First-principles data

DFT (r2SCAN) predicts that Au₃Sn₂ in P3̄m1 has a mean Bader basin volume (Au) of 23.2 Å³ and a mean Bader basin volume (Sn) of 21.3 Å³.

DFT (r2SCAN) gives Fe₂Rh₅Pt₅ in C2/m a mean Bader basin volume (Fe) of 9.6 Å³, a mean Bader basin volume (Rh) of 14.0 Å³ and a mean Bader basin volume (Pt) of 16.3 Å³.

DFT (r2SCAN) predicts that YScAl in Cmcm has a mean Bader basin volume (Y) of 18.8 Å³, a mean Bader basin volume (Sc) of 17.4 Å³ and a mean Bader basin volume (Al) of 33.7 Å³.

DFT (r2SCAN) gives Nb₇V in I4/mmm a mean Bader basin volume (Nb) of 18.1 Å³ and a mean Bader basin volume (V) of 14.1 Å³.